r2SCAN meta-GGA run on Zr5Si3/silicon(110) stack, with segregated La finished: interfacial energy γ = 0.33 J m-2
r2SCAN+rVV10 run on film of P6/mmm yttrium disilicide (10-11) on P6_3/mmc magnesium(0001) finished: ideal work of separation = 1.39 J m-2, minimum interfacial distance = 2.68 Å, interfacial contact potential = 0.27 eV
HSE06 hybrid DFT run on Pt_Sc substitutional defect at the interface between ScSi(010) and Si(001), 1.69·10¹⁴ at./cm² (remark: another sort of site lies lower; the Fermi level reaches a band edge; an idealized interface; the same calculation in r2SCAN failed its lab check) finished: n-type SBH = 0.15 eV, Schottky barrier height for holes = 1.00 eV
r2SCAN with HSE06 band edges run on ZrSi2 on Si(110), with segregated S (remark: this method failed its lab check) finished: n-type Schottky barrier height = 0.55 eV, p-type Schottky barrier height = 0.57 eV
r2SCAN with hybrid band edges run on a-Ba2Ga2O5 gate dielectric on gallium nitride (remark: a learned potential made the glass; this method failed a lab check: barrier for electrons) finished: ΔEc (insulator relative to the semiconductor) = 1.422 eV
r2SCAN meta-GGA run on Er3Si5/silicon(111) stack, with segregated As finished: interfacial energy γ = 0.26 J m-2
r2SCAN+rVV10 with HSE06 band edges run on Fm-3m lead fluoride (110)/Fd-3m cobalt(II,III) oxide (110) junction finished: valence-band edge of the film above that of the substrate = -1.43 eV
r2SCAN+rVV10 with HSE06 band edges run on rhodium(001)/thortveitite-structured yttrium disilicate (110) interface finished: n-type Schottky barrier height = 2.86 eV
r2SCAN+rVV10 with HSE06 band edges run on I4_1/amd yttrium disilicide (001) contact on Fm-3m lithium chloride (100) (remark: this method failed a lab check: a barrier's change between two metals on one substrate) finished: n-type Schottky barrier height = 3.72 eV, p-type Schottky barrier height = 4.17 eV
r2SCAN+rVV10 run on film of Pm-3m HfRu(110) on Pm-3m potassium zinc fluoride (110) (remark: this method failed a lab check: work of separation) finished: ideal work of separation = 1.86 J m-2
r2SCAN+rVV10 with HSE06 band edges run on monolayer ZrNCl on Ru(10-11) (remark: this method failed a lab check: a barrier's change between two contacts, against spectra) finished: n-type Schottky barrier height = 0.111 eV, p-type Schottky barrier height = 2.77 eV
r2SCAN meta-GGA run on crystalline TiAlN2 gate on a-HfO2, with 7 interfacial O atoms per nm² (remark: a learned potential made the glass; this method failed its lab check) finished: eWF = 6.128 eV
r2SCAN with HSE06 band edges run on cobalt disilicide/N-terminated diamond(001) stack (remark: this method failed its lab check) finished: n-type Schottky barrier height = 3.14 eV, p-type Schottky barrier height = 2.16 eV
r2SCAN+rVV10 run on tin monoxide monolayer on a gold(100) electrode finished: Wad (unrelaxed) = 1.250 J m-2, vertical distance between the monolayer and the surface = 2.30 Å, work function Φ of the contact = 5.114 eV, change in E_vac after adding the 2D layer = -1.323 eV
r2SCAN meta-GGA run on scandium monosilicide/silicon(111) stack, with segregated Se finished: interfacial energy γ = 0.60 J m-2
r2SCAN+rVV10 run on F-43m ZnSe(100) on P42/nmc ZrO2(001) finished: ideal work of separation = 0.45 J m-2, minimum interfacial distance = 2.02 Å, interfacial dipole energy = 0.73 eV